Simulation summary

formula & case & functional & remark & segregation energy relative to a substitutional site in bulk Ru (negative = favorable segregation) [eV] \\
\hline
Cr-doped (11$\bar{2}$1)[1$\bar{1}$00] symmetric tilt GB in hcp Ru & solute on a boundary-plane Ru site, areal density one per 0.84 nm² & r²SCAN & this method missed its lab check & -0.20 \\